First-principles data

| Formula | Case | Theory | Remark | ΔE_rxn (species adsorbed separately) [eV] |
|---|---|---|---|---|
| surface reaction NH3(ad) → NH2(ad) + H(ad) on ethylbenzene-modified Mo(110) (1.1 molecules nm⁻²) | 1.75 nm² cell, PhEt: ethylbenzene | RPBE//rev-vdW-DF2 | not checked against measurements | -0.68 |
| decomposition of surface-bound CH4 to surface-bound CH3 and hydrogen adatom on Rh(111) | - | RPBE//rev-vdW-DF2 | not checked against measurements | 0.47 |